First-principles data

TiMnGa₄ (space group P4/mmm) / DFT-r2SCAN / density of states at the Fermi level 0.13 per eV per atom
Nb6MoCr (space group I4/mmm) / DFT-r2SCAN / unscreened intraband plasma energy 6.44 eV / unscreened plasma energy (minimum over polarisation directions) 5.44 eV / energy of the lowest-lying plasmon 10.68 eV / −Re(ε)/Im(ε) at a wavelength of 633 nm 0.09 / fraction of incident sunlight absorbed by an opaque specimen 32 % / T_lum (film thickness 10 nm) 17 %
La₈Ir₃Te₄S (space group R3̄m) / r2SCAN+rVV10 / C_abs/V of a small sphere in water (400–700 nm) 8.1 μm²/μm³ / C_abs/V of a small sphere in water (700–1350 nm) 8.3 μm²/μm³
LaTiO₃ (space group R3̄c) / r2SCAN+U / band-gap shift per unit pressure -15.0 meV/GPa / calculated derivative of the band gap with respect to ln V 2.66 eV / calculated change in the smallest direct energy gap per unit volumetric strain 1.33 eV / slope of ln(magnetic moment) vs. ln(volume) 0.45 / modulus of hydrostatic compression 177 GPa
Li₂La₂Ge₃ (space group Cmcm) / DFT-r2SCAN / C_abs/V of a small sphere in water (400–700 nm) 11 μm²/μm³ / C_abs/V of a small sphere in water (700–1350 nm) 5.1 μm²/μm³
Ba3Sc2Cr2As2O5 (space group I4/mmm) / DFT-r2SCAN / total magnetic moment per atom 0.00 Bohr magnetons per atom
Ta₃Ni₂₀B₆ (space group Fm3̄m) / DFT-r2SCAN / colour parameter L* 80 / redness (a*) 1 / colour coordinate b* 5 / metric chroma C*ab 6
BaGa₂O₄ (space group Cmc2₁) / r2SCAN shifted to the HSE06 gap / a-axis refractive index at 589 nm 1.79 / index of refraction along b at a wavelength of 589 nm 1.81 / refractive index nc at 589 nm 1.80
Eu₅Cr₂O₁₂ (space group C2/m) / DFT-HSE06 / calculated Eg^dir 0.50 eV
Mg₄AgGa₂ (space group Cmmm) / DFT-r2SCAN / density of states at the Fermi level 0.30 per eV per atom
Na₂UW₂O₁₀ (space group P1̄) / DFT-r2SCAN / electron effective mass along the b axis 6.8 mₑ
PuSb₄O₁₂ (space group Im3̄) / r2SCAN+U / hull distance 2 meV atom⁻¹ / density ρ 6.96 g/cm3